Simulation summary

Crystal; System; Theory; Remark; Result
a-SiO₂ (4.1 OH/nm²); "C atom (in C11H24HfN3; bonded to 3 H and N; one of 6 alike) of reacted HfCp(NMe2)3 (turned into C11H24HfN3 (with H from the slab, on O)), coverage 0.69 per nm²"; PBEsol ΔSCF on r²SCAN+rVV10 geometries; "not checked against measurements; one small patch, and a learned potential made the glass; the surface is metastable, as it has a lower form; other products may be lower"; core-level C 1s binding-energy shift (relative to C bonded to 3 H and N in gaseous HfCp(NMe2)3) -0.35 eV
Ru(0001) (clean surface); "C atom (bonded to H and 2 C, and to Ru of the surface; one of 4 alike) of intact adsorbed MgCp2, coverage 0.99 per nm²"; PBEsol ΔSCF on r²SCAN+rVV10 geometries; "not checked against measurements; partly dissociated, with a bond stretched by over 18%"; core-level C 1s binding-energy shift (relative to C bonded to H, 2 C and Mg in gaseous MgCp2, after adding the adsorbate-free surface's work function) -0.76 eV